Calculated properties

Crystal & Symmetry & Case & Theory & Remark & Maximum zone-center phonon frequency (no LO-TO splitting) [cm^-1] \\
\hline
SnFeMnNb & F-43m, No. 216 & - & r2SCAN & without LO-TO splitting & 281 \\
Co2LaB2 & I4/mmm, No. 139 & (001)-plane biaxial strain: -3% & BEEF-vdW & without LO-TO splitting & 609 \\
ZnLi2SiSe4 & I-4, No. 82 & - & HSE06 & without LO-TO splitting & 421 \\
Al5N2As3 & R3m, No. 160 & keeping the Ga5N2As3 lattice & SevenNet-0 (machine-learned potential) & without LO-TO splitting & 634 \\
Na2SnTeO6 & R3 & -2% uniaxial strain along [0001] & PBEsol & without LO-TO splitting & 654 \\
NiRhCaSi2 & I-4m2, No. 119 & - & HSEsol & without LO-TO splitting & 409 \\
L1₂-ordered AgPd3 & - & (001)-plane biaxial strain: -0.75% & MACE-MPA-0 (machine-learned potential) & without LO-TO splitting & 184 \\
Mg3Pt4Zn & I4/mmm & - & PET-OMAD-S (machine-learned potential) & without LO-TO splitting & 335 \\